Calculated properties

Within DFT-r2SCAN, Mg in fcc Rh at the Σ = 11 symmetric tilt boundary, GB plane (113), rotation axis [1-10] (replacing the least crowded rhodium atom, one solute atom for every 0.84 nm²) (remark: this method missed its lab check) is found to have a ΔE_seg (bulk Rh substitutional reference, negative = exothermic segregation) of -0.20 eV.